First-principles data

Q: What does r²SCAN give for the Ge<sub>W</sub><sup>0</sup> defect in WTi<sub>3</sub>Si<sub>3</sub>Ge in Pm, monoclinic (32-site supercell)?
A: The mean density of states in a window of roughly ±0.4 eV centred on E<sub>F</sub> is 0.517 states/eV per atom.

Q: What does PW91 give for Sr<sub>3</sub>Ca<sub>3</sub>Au<sub>2</sub>ZnHg in Amm2, orthorhombic?
A: The mean density of states in a window of roughly ±0.4 eV centred on E<sub>F</sub> is 0.698 states/eV per atom.

Task: estimate the r²SCAN result for Pb substituting for Hf (site 1 of 2) in Hf3ZrN4 in Imm2 (8.33% Pb).
Answer: mean density of states in a window of roughly ±0.4 eV centred on E<sub>F</sub> 0.237 states/eV per atom

Q: What does PBEsol give for the V<sub>S</sub><sup>0</sup> defect (site 4 of 4) in W<sub>3</sub>MoS<sub>4</sub>Te<sub>4</sub> in Pm, monoclinic (24-site supercell)?
A: The mean density of states in a window of roughly ±0.4 eV centred on E<sub>F</sub> is 0.358 states/eV per atom.

Q: What does PBEsol give for the Zr<sub>Mn</sub><sup>0</sup> defect in cubic Laves phase ZrMn<sub>2</sub> (24-site supercell)?
A: The mean density of states in a window of roughly ±0.4 eV centred on E<sub>F</sub> is 1.220 states/eV per atom, the degree of spin polarisation around E<sub>F</sub> is 16.60 %, the total magnetic moment per cell is 7.6 Bohr magnetons and the highest spin moment of any atom is 0.796 Bohr magnetons.

Q: What does vdW-DF-cx give for the Ta<sub>Hf</sub> defect in Al<sub>4</sub>Hf<sub>2</sub>C<sub>5</sub> in C2/m, monoclinic (1 out of 6)?
A: The mean density of states in a window of roughly ±0.4 eV centred on E<sub>F</sub> is 0.145 states/eV per atom.

Task: estimate the LDA result for the Cd<sub>Al</sub> defect (next to 6 Al and 6 V) in TiV<sub>3</sub>Al<sub>2</sub>C<sub>2</sub> in P3m1, trigonal (1 out of 8).
Answer: mean density of states in a window of roughly ±0.4 eV centred on E<sub>F</sub> 0.510 states/eV per atom

Task: estimate the LDA result for MoReS<sub>2</sub>Se<sub>2</sub> in P2<sub>1</sub>/m, monoclinic.
Answer: mean density of states in a window of roughly ±0.4 eV centred on E<sub>F</sub> 0.403 states/eV per atom

Q: What does PBEsol give for the V<sub>Al</sub><sup>0</sup> defect (next to 8 Al and 4 Ti) in Ti<sub>2</sub>WMoAl<sub>12</sub> in I4/mmm, tetragonal (32-site supercell)?
A: The mean density of states in a window of roughly ±0.4 eV centred on E<sub>F</sub> is 0.396 states/eV per atom.

Q: What does PBEsol give for the Ca<sub>Sr</sub> defect in SrPtGe<sub>3</sub> in I4mm, tetragonal (doped with 20% calcium)?
A: The mean density of states in a window of roughly ±0.4 eV centred on E<sub>F</sub> is 0.317 states/eV per atom.

Task: estimate the r2SCAN+D3(BJ)-ATM result for the Nb<sub>Ta</sub> defect in TiTaCN in R3m, rhombohedral (1 out of 7).
Answer: mean density of states in a window of roughly ±0.4 eV centred on E<sub>F</sub> 0.314 states/eV per atom

Q: What does revPBE give for NbSiC<sub>2</sub> in R3m, rhombohedral?
A: The mean density of states in a window of roughly ±0.4 eV centred on E<sub>F</sub> is 0.409 states/eV per atom.